compound, space group, theory, net magnetic moment μ [μB per atom]
VTa4Si3, No. 140, DFT-r2SCAN, 0.0
Ga4Sb3S4, No. 149, r2SCAN+D4, 0.0
CuBiS, No. 62, DFT-r2SCAN, 0.0
Y4N2SF2, No. 166, DFT-r2SCAN, 0.0
Y4SrSi3O13, No. 174, DFT-r2SCAN, 0.0
Re2BiO6, No. 15, DFT-r2SCAN, 0.0
CsGa(SeO4)2, P-3, r2SCAN+rVV10, 0.0
Zn4(NH2)(OH)2F5, Pm, DFT-HSE06, 0.0